DFT results

PET-OMat-S (machine-learned potential) gives hexagonal Ti2GeN (P6_3/mmc) a wavenumber of the lowest-lying optical phonon at the Brillouin zone centre (negative if imaginary) of 101.2 cm^-1.
DFT (r2SCAN) gives Sr2AlNbO6 (Fm-3m) (+1.6% uniaxial strain along [110], other dimensions held) a wavenumber of the lowest-lying optical phonon at the Brillouin zone centre (negative if imaginary) of 32.45 cm^-1, an average electronic part of the relative permittivity of 4.237 and a mean long-wavelength refractive index of 2.058.
PET-OMAD-S (machine-learned potential) predicts that GaAl3AsSb3 (P3m1) has a wavenumber of the lowest-lying optical phonon at the Brillouin zone centre (negative if imaginary) of 41.78 cm^-1.
hybrid DFT (HSE06) gives chalcopyrite ZnSiSb2 (+0.5% (100) biaxial strain) a wavenumber of the lowest-lying optical phonon at the Brillouin zone centre (negative if imaginary) of 59.98 cm^-1.
hybrid DFT (HSE06) predicts that tetragonal GaAlNP (P-4m2) has a wavenumber of the lowest-lying optical phonon at the Brillouin zone centre (negative if imaginary) of 101.4 cm^-1.
PBEsol+D3 predicts that RbLi2CuSe2 (I4mm) has a wavenumber of the lowest-lying optical phonon at the Brillouin zone centre (negative if imaginary) of 31.71 cm^-1.
DFT (r2SCAN) gives cubic Mo3Sb (Pm-3n) a wavenumber of the lowest-lying optical phonon at the Brillouin zone centre (negative if imaginary) of 107.6 cm^-1.
DFT (r2SCAN) predicts that cubic Mg4HfGeO8 (F-43m) has a wavenumber of the lowest-lying optical phonon at the Brillouin zone centre (negative if imaginary) of 146.8 cm^-1, an average lattice thermal conductivity at 300 K of 12.21 W/m-K and an isotopically pure lattice thermal conductivity κ_pure at 300 K, averaged over x, y and z of 12.40 W/m-K.